Q: What does PBEsol on HSE06 geometries give for Al-site Ge paired with Al-site Ge in AlN (aluminum nitride) (charge -1, spin 1/2, about Cs symmetry, nucleus: Al with 4 N at 1.82 to 1.90 Å, 4.42 Å from the atom with the most spin, mean of 2 alike) (remark: this charge is never the stable one; the isotropic part lacks core polarization)?
A: The ²⁷Al isotropic hyperfine coupling constant is 9.12 MHz and the ²⁷Al dipolar hyperfine coupling b (A∥ = a_iso + 2b) is 0.18 MHz.

Task: estimate the r2SCAN on HSE06 geometries result for Al-site Pd in sapphire (alumina) (charge -1, spin 1, about C3 symmetry, nucleus: Al with 6 O at 1.79 to 2.01 Å, 3.22 Å from the atom with the most spin, mean of 3 alike) (remark: the isotropic part lacks core polarization).
Answer: ²⁷Al isotropic hyperfine coupling constant -1.77 MHz and ²⁷Al dipolar hyperfine coupling b (A∥ = a_iso + 2b) 0.43 MHz